DFT results

Calculations on CaPr3Te4 in Pm-3m with r2SCAN+rVV10 yield an incompressibility of 58 GPa. Calculations on Sc2Mg12N3 in P-3m1 with GGA-PBEsol yield a calculated bandgap of 0.0 eV. Calculations on Ag3Sn5P6 in I-43m with r2SCAN+rVV10 yield a magnetization M of 0.0 μB per atom. With Boltzmann equation in PET-MAD, on a structure that the potential relaxed and DFT didn't, we obtain for K2AgAl3Te6 in C2/c (temperature: 300) a fractional contribution of the wave-like channel to κph at T = 300 K from the BTE using a machine-learning potential (MLP) of 30.81 %, a relative contribution of four-phonon processes to the scattering of heat-carrying modes at 300 K, from the Boltzmann transport equation with a machine-learned potential of 10.7 %, a Λ at κ_cum/κL = 0.5 (MLP-based phonon BTE, 300 K) of 17.7 nm, a 300 K lattice thermal conductivity (LTC) along a from the Peierls–Boltzmann equation using a machine-learned potential of 0.64 W/(m·K), a lattice thermal conductivity κb at 300 K from BTE calculations with an ML potential of 0.57 W/(m·K) and a MLIP-based BTE lattice thermal conductivity along c at 300 K of 0.29 W/(m·K).